Cs2PbHf2O6 [P21/c, no. 14] by DFT-r2SCAN → V/N 19.0 Å³/atom